When Mo on Si's site in RuSi in Pm-3m is calculated with r²SCAN, the partial charge on molybdenum from Bader analysis is 0.84 e, the Mo site moment, m(Mo) is 1.33 μ_B, the defect relaxation volume is 6.0 Å3, the closest Mo-Ru contact is 2.59 angstrom and the closest Mo-Si contact is 2.90 angstrom.

We ran r²SCAN+rVV10 on rescaled r²SCAN geometries on O trapped at a vacancy of Al in Ti2AlN in P63/mmc (O next to 3 Ti, including the vacancy's formation, O taken from H2O with release of H2, removed Al referred to the pure element) (remark: not checked against measurements) and found that its dissolution energy neglecting zero-point vibrations is 1.28 eV and its energy of dissolution (r2SCAN ZPVE included) is 1.06 eV.

When gaseous MoO(NH2) (name: amidooxomolybdenum) is calculated with G0W0@ωB97X-D3(BJ)//ωB97X-D3(BJ) (remark: not checked against measurements), the negative of the energy of occupied level 13 relative to vacuum, counted from the highest, degenerate levels grouped is 14.6 eV, the negative of the energy of occupied level 14 relative to vacuum, counted from the highest, degenerate levels grouped is 16.9 eV, the negative of the energy of occupied level 15 relative to vacuum, counted from the highest, degenerate levels grouped is 26.3 eV and the negative of the energy of occupied level 16 relative to vacuum, counted from the highest, degenerate levels grouped is 27.4 eV.

We ran r²SCAN+rVV10 on the reaction O-H* + ZnEt2 → O-ZnEt* + C2H6 (first ligand exchange) on Si₀.₅Ge₀.₅(100), each dimer Si-OH/Ge-H, with the orientation alternating between the two sides of the row (1.22 nm² cell) (remark: one random arrangement of the alloy) and found that its ΔZPE‡ (transition state minus adsorbed state) is -0.11 eV, its ZPE correction to the transition state energy, referenced to the separated reactants is -0.06 eV, its zero-point correction to E_ads before reaction is 0.05 eV and its ZPE contribution to the overall reaction energy, with reactants and products both at infinite separation is 0.06 eV.

We ran LDA on a bilayer of GaSe-type Ga2SSe (S-Ga-Ga-Se from the bottom) on SnS2 in AbC BccB stacking (sites lettered from the bottom, anions in capitals, strained to a common lattice) (remark: not checked against measurements) and found that its energy relative to AbC AbbA stacking is 2.74 meV per unit cell, its perpendicular distance between facing atomic planes of neighbouring layers is 2.925 angstrom, its potential step (top vacuum minus bottom vacuum) is 287.0 mV, its rigid-layer shear (C) mode frequency is 17.8 cm-1 and its rigid-layer compressional mode frequency is 31.8 cm-1.

When the band of the antisymmetric Al-N stretch of NH bonded to three Al (7 modes per cell) on AlN(10-10), with one F on each top Al and one H on each top N (0.9 nm² cell) is calculated with rev-vdW-DF2, the intensity-weighted average harmonic wavenumber is 643 cm-1.

When the ionizing electron–Fe(CO)₃(NH₃) collision in the gas phase that yields the Fe(CO)₃ cation, a neutral NH₃ fragment and 2 free electrons is calculated with CCSD(T)//ωB97X-D3(BJ) (remark: not checked against measurements; some of this molecule's thresholds have a large triples correction; spin-contaminated), the thermodynamic energy threshold E_thr at 0 K is 8.57 eV.

We ran r²SCAN on boron nitride (BN) in P6₃mc (wurtzite structure, in tension along [10-10], other stresses relaxed) and found that its minimum eigenvalue of the acoustic tensor at 10% tensile strain is 181.2 GPa.

When the gas-phase reaction BBr₃ + (CH₃)₂NNH₂ → BBr₂NHN(CH₃)₂ + HBr is calculated with ωB97M-V//ωB97X-D3(BJ), the heat of reaction ΔH at 298 K is -75.5 kJ/mol, the Gibbs free energy of reaction at 100 °C and 1 bar is -66.8 kJ/mol, the Gibbs free energy of reaction at 200 °C and 1 bar is -63.8 kJ/mol, the Gibbs free energy of reaction at 300 °C and 1 bar is -60.8 kJ/mol and the Gibbs free energy of reaction at 400 °C and 1 bar is -57.8 kJ/mol.

We ran rev-vdW-DF2//r²SCAN+rVV10 on the reaction O-In(NMe2)2* + NH3 → O-In(NH2)(NMe2)* + HNMe2 (co-reactant's ligand exchange; following O-H* + In(NMe2)3 → O-In(NMe2)2* + HNMe2; the grafted In is bonded to one O and one OH of the surface) on low-cristobalite SiO₂(101) carrying 4.9 single (Q³) SiOH groups per 100 Å² (1.63 nm² cell) (remark: not checked against measurements; the starting surface has a lower form) and found that its binding energy of the reactant to the surface (negative if bound) is -0.76 eV, its ΔE_rxn (separated reactants → separated products) is 0.67 eV, its ΔE_rxn (separated reactants → separated products, best site found) is 0.01 eV, its reaction energy from isolated reactants to adsorbed products (before desorption) is -0.53 eV and its gaseous product desorption energy is 1.19 eV.

We ran r²SCAN+rVV10 on MeOH adsorbed on InP(100)-(2×2), ending in P dimers with one H each (coverage 0.72 per nm², intact) and found that its deformation energy of the surface is 0.03 eV, its energy cost of distorting the adsorbate from its free geometry to its adsorbed geometry is 0.02 eV, its interaction energy of the strained adsorbate and surface in the distortion/interaction analysis is -0.55 eV, its nonlocal correlation contribution to the adsorption energy (dispersion) is -0.18 eV, its ΔE_ZPE on adsorption is 0.03 eV and its highest harmonic ν̃ of the adsorbate is 3713 cm-1.

We ran BEEF-vdW on rescaled rev-vdW-DF2 geometries on one zinc atom incorporated on the zirconium sublattice of ZrSi₂ at 1.1 Å below the silicon-terminated (021) face (axes c < a < b, Zn relaxes off the site) (remark: the same calculation in rev-vdW-DF2 missed its lab check on pure metals) and found that its ΔE_sub (Zn from Zn(s), Zr to Zr(s)) is 2.77 eV and its segregation energy relative to the equivalent site 4.6 Å below the surface (negative if this site is favored) is -1.30 eV.

When a Hf atom (bonded to 6 O at 1.93 to 2.32 Å; 5.0 Å into the amorphous HfO2 from the SiO2/HfO2 interface nearest the channel's upper face) in a stack of HfO₂/nitrided SiO₂/Si(001) is calculated with PBEsol ΔSCF on HSE06 geometries (remark: atoms' shifts narrowly missed their lab check; one small model of the interface; a final state kept from drawing electrons into an empty level; the frozen core made Hf's shifts 21% too large in test molecules), the Hf 4f binding energy shift relative to the average inside the amorphous HfO₂ is -0.18 eV, the Hf 4f XPS shift (initial-state part, referenced to the average peak position inside the amorphous HfO₂ film) is -0.25 eV and the Hf 4f final-state shift vs. the mean BE inside the a-HfO₂ layer is 0.07 eV.

We ran r²SCAN+rVV10 on Re2 adsorbed on clean wurtzite ZnO(101̄0) (lowest form found, unreacted with the surface) (remark: this method missed its lab check; rests on an intact structure that is metastable against reacting with the surface) and found that its cluster binding energy per atom vs. separated adatoms on the surface (positive = bound) is 1.75 eV, its single-atom removal energy, referenced to an isolated adatom on the surface is 3.51 eV, its E_f/atom, referenced to the bulk metal is 4.05 eV and its average binding energy per atom of the supported cluster, free-atom reference (positive = bound) is 3.91 eV.

We ran transition-state theory on r²SCAN+rVV10 on the reaction Hf-O + NH3 → Hf-NH2 + H-O of one molecule with one Hf-O bond in amorphous phase of Hf₂Si₂O₅N₂ (at one 1.96 Å bond picked for a low product, with the attacked Hf bonded to 6 O, and the leaving O to 2 Hf at an angle of 147° to the bond) (remark: not checked against measurements; a learned potential made the glass; other bonds change too; may be several orders of magnitude too high; the search is unsure in glasses with a metal; includes the molecule's move from another atom, where it may react more easily; the attacked bond doesn't fully break; no tunnelling or back reaction) and found that its log10 of the rate constant in s⁻¹ from the pre-reaction complex at 25 °C is -7.8.

We ran r²SCAN+rVV10//rev-vdW-DF2 on the reaction Hf(N(CH3)2)3Cp(NH)* → Hf(N(CH3)2)2Cp(NH)* + N(CH3)2* on Hf/N-terminated HfN(100) (remark: this method puts whole depositions too far uphill) and found that its energy of reaction with all species adsorbed separately is -0.37 eV.

When the (Fe_Ga–Sc_Ga) defect complex in gallium(III) nitride (GaN) (charge 0, spin 5/2, about C1 symmetry, nucleus: Fe with 4 N at 1.94 to 1.97 Å, part of the defect and with the most spin) is calculated with r²SCAN on HSE06 geometries (remark: transition-metal guests' couplings missed their lab check; the orbital term is left out, and may be large), the A_iso(⁵⁷Fe) is -10.8 MHz and the iron-57 axial hyperfine constant (A∥ − A_iso)/2 is 0.10 MHz.

We ran HSE06 on r²SCAN geometries on an O atom (bonded to 4 Ga; 3.33 Å from the defect) at an O vacancy holding one H (charge -1; as H on metal; the missing O was bonded to 3 Ga; nearest metals Ga at 1.6 Å, Ga at 1.7 Å, Ga at 2.2 Å, Ga at 3.2 Å and Ga at 3.3 Å) in gallium zinc oxide (amorphous, 5 Ga per 1 Zn) (remark: such values missed their lab check; a learned potential made the glass; metals trap two of the electrons) and found that its ¹⁷O QCC (C_Q) is -2.44 MHz.

We ran harmonic transition-state theory on optB88-vdW//rev-vdW-DF2 on the dissociation step RhCl(CO)₂(ad) → RhCl(CO)(ad) + CO(ad) on Rh(211) precovered with 7.5 × 10¹⁴ CO/cm² (1.07 nm² cell) (remark: the same calculation in rev-vdW-DF2 missed its lab check on clean surfaces' barriers; the saddle has no imaginary mode on a rigid slab; any barrier to entering the layer is left out; the saddle is mainly another motion than the bond's breaking; may be too fast, as any rise to the separated fragments isn't counted) and found that its log10(reaction probability per collision from the gas) at 300 °C, site blocking by the layer ignored is 0.0.

When the ligand transfer F* + Zn(CH3)2 → CH3* + ZnF(CH3), which hands CH3 to a top In atom (originally bonded to 3 O and 3 F) on fluorinated bixbyite In₂O₃(111) with 3.4 F/nm² (1.78 nm² cell) is calculated with transition-state theory on ωB97M-V//r²SCAN+rVV10 (remark: r2SCAN+rVV10 missed its lab check on barriers; a higher saddle may lie on the way; the barrier may be largely the molecule's release from another site; the products lie above the transition state), the log10 of the reaction rate per free site (s⁻¹) from the gas at 1 Torr and 150 °C is -2.6, the log10 of the reaction rate per free site (s⁻¹) from the gas at 1 Torr and 250 °C is -1.9 and the log10 of the reaction rate per free site (s⁻¹) from the gas at 1 Torr and 350 °C is -1.4.

When a W_Hf center in ordered Hf₀.₅Zr₀.₅O₂ in Pc (polar orthorhombic phase, Hf and Zr in alternate (001) planes, charge -1, spin 3/2, about C1 symmetry, nucleus: O with 2 Zr at 2.01 to 2.14 Å and 1 W at 2.06 Å, 2.06 Å from the atom with the most spin) is calculated with HSE, the isotropic part of the ¹⁷O hyperfine tensor is -1.54 MHz, the ¹⁷O dipolar hyperfine coupling T (A∥ = a_iso + 2T) is 2.03 MHz, the site spin magnetisation (Voronoi-cell integration) is 0.108 electrons and the atomic p spin population ρ_p (PAW sphere) is 0.017 electrons.

We ran HSE06 on r²SCAN geometries on an O atom (bonded to 3 In; 3.28 Å from the defect) at an O vacancy (charge +2; the missing O was bonded to 3 In and 1 Zn; nearest metals In at 2.2 Å, In at 2.3 Å, Zn at 2.7 Å, In at 2.7 Å and In at 3.4 Å) in indium zinc oxide (amorphous, 5 In per 1 Zn) (remark: such values missed their lab check; a learned potential made the glass) and found that its ¹⁷O QCC (C_Q) is 5.08 MHz.

We ran r²SCAN on an O atom (bonded to 2 In, 1 Ga and 1 Zn; 2.97 Å from the defect) at an O vacancy with one H 3.0 Å away (charge -1; as H on metal; the missing O was bonded to 1 Ga and 2 Zn; the metals nearest to the vacant site are Ga at 1.6 Å, Zn at 1.7 Å, Zn at 2.0 Å, Zn at 3.0 Å and Zn at 3.2 Å) in amorphous oxide with a metal composition of In:Ga:Zn = 5:1:3 (remark: such values missed their lab check; a learned potential made the glass; it may ionize in a larger cell; metals trap two of the electrons, and in HSE06 such forms are almost never as stable as charge +1) and found that its ¹⁷O QCC (C_Q) is 2.13 MHz and its EFG asymmetry parameter η is 0.42.

When a Cd_Sn center in tetragonal rutile stannic oxide (charge 0, spin 1, about D2h symmetry, nucleus: Sn with 6 O at 2.06 Å, 7.07 Å from the atom with the most spin, mean of 2 alike) is calculated with r²SCAN on HSE06 geometries, the site spin magnetisation (Voronoi-cell integration) is 0.001 electrons.